rev-vdW-DF2 gives HI adsorbed on ethylbenzene-precovered Ru(0001) (1.3 PhEt/nm²) (1.59 nm² cell, PhEt: ethylbenzene) a shortest I–Ru bond length between adsorbate and surface of 2.73 Å and a d_I–H of the adsorbed species of 1.79 Å.